Task: estimate the HSE result for a complex of aluminum-site hafnium and aluminum-site boron in wurtzite AlN (P63mc, hexagonal) (charge 0, spin 1/2, about C1 symmetry, nucleus: Al with 4 N at 1.89 to 1.90 Å, 5.33 Å from the atom with the most spin) (remark: the isotropic part lacks core polarization).
Answer: principal ²⁷Al hyperfine value (smallest in size) 36.4 MHz, principal ²⁷Al hyperfine value (middle in size) 36.5 MHz and principal ²⁷Al hyperfine value (largest in size) 41.5 MHz

Task: estimate the RPBE on r²SCAN geometries result for Li solute in NiSi2 (Fm-3m, cubic) (rich limits set by the pure elements or spontaneous vacancies, ignoring other compounds) (remark: not checked against measurements).
Answer: equilibrium activation energy of diffusion as an interstitial, from its most stable site (Ni-rich) 3.87 eV and equilibrium activation energy of diffusion as an interstitial, from its most stable site (Si-rich) 3.40 eV